Calculations on KTe [Pbam] with PBEsol yield a bulk modulus B of 18 GPa.

With SevenNet-l3i5+D3(BJ) (machine-learned potential), we obtain for tetragonal Cu2GaBSe4 [I-4, No. 82] a bulk modulus B of 70 GPa.